compound & symmetry & case & method & median of the optical transition energies [eV] \\
\hline
NiN$_4$H$_6$O$_4$ & C2/m & at 4 gigapascals & HSE06+BSE & 7.848 \\
Rb$_3$ScF$_6$ (rubidium hexafluoroscandate) & Fm-3m & - & r2SCAN meta-GGA & 16.52 \\
Na2CuPS4 & I-42m & - & SOGGA11 & 5.874 \\
Pb$_3$Cl$_2$Br$_4$ & P-3m1 & lattice parameters set to Sn$_3$Cl$_2$Br$_4$ values & DFT-LDA & 5.234 \\
Al$_4$CO$_4$ (aluminium tetraoxycarbide) & Cmc2$_1$ & +0.5% axial strain in the [100] direction & v2-sregTM & 9.092 \\
CaLa2TiO6 & R-3 & - & r2SCAN meta-GGA & 8.051 \\
epsilon-bismuth trioxide & - & +2% axial strain in the [100] direction & TM & 5.758 \\
ε-iron monosilicide & - & - & mBJ & 2.120 \\